Calculated properties

When Sc$_{11}$Ga$_{20}$CrO$_{48}$ in #1 is calculated with r2SCAN, the shear modulus is 79 GPa and the Young's modulus is 202 GPa. When the (11$\bar{2}$0) surface of ZnGaAsS in #160 is calculated with r²SCAN+rVV10, the ionization energy is 5.54 eV. When Ca2BeSi2O7 in P-421m is calculated with r2SCAN, the density is 3.12 g/cm³, the energy above competing phases is -11 meV/atom and the cohesive energy is 6.34 eV/atom. Experimentally, it has a density of 3.03 g/cm³ (gugiaite). We ran r2SCAN on the (130) surface of Sc$_2$ZrO in #65 and found that its work function is 3.90 eV. When PdZrF$_6$ in #225 is calculated with HSE06 (remark: the magnetic order is undecided), the magnetic moment is 0.00 μB per atom. When Ba$_3$SnS$_4$ in #221 is calculated with r2SCAN, the density is 4.38 g/cm³, the energy above competing phases is 87 meV/atom and the cohesive energy is 4.53 eV/atom. When Ni$_{31}$Ir in #139 is calculated with r2SCAN, the volume is 10.7 Å³ per atom. When the (013) surface of La$_5$N$_4$ in #71 is calculated with r2SCAN, the surface energy is 0.87 J/m². We ran an optimally tuned hybrid with spin-orbit coupling on Al$_2$SeS$_2$ in #109 and found that its calculated band gap is 4.81 eV. When Fe$_3$Ni$_3$P$_2$ in #5 is calculated with r2SCAN, the magnetic moment is 0.00 μB per atom. When CrNi$_6$In in #123 is calculated with r2SCAN (remark: the magnetic order is undecided), the largest atomic moment is 2.33 μB, the magnetisation is 0.17 T, the size of the spin polarisation at Fermi level is 80 % and the lead of parallel spins over the best other order is 2 meV per magnetic atom. When Tl$_4$Sb in #124 is calculated with r²SCAN+rVV10, the bulk modulus is 28 GPa. When hexagonal zinc indium sulfide in #186 is calculated with r²SCAN+rVV10, the depth of a free layer's highest filled level below the vacuum's is 5.34 eV, the step in the vacuum level across a free layer is 2.68 eV, the calculated excess of a free layer's band gap over the crystal's is -0.54 eV, the net moment of a free layer is 0 μB per nm² and the exfoliation energy is 34.8 meV/Å². We ran r²SCAN+rVV10 on the (3$\bar{2}$$\bar{1}$2) surface of cesium hexafluorouranate(V) in #148 and found that its surface energy is 0.25 J/m². We ran r2SCAN on tricobalt carbide in #62 and found that its volume is 9.0 Å³ per atom. When Sc17Ir6MoO36 in P1 is calculated with r2SCAN (remark: the magnetic order is undecided), the magnetic moment is 0.05 μB per atom.